Calculated properties

HSEsol gives SnGeSi4O12 (C222) (remark: doubtful: it includes the strain energy of another functional's geometry) a ΔH_mix relative to GeSi₂O₆ (C222) and SnSi₂O₆ (C222) of 4.394 meV/atom.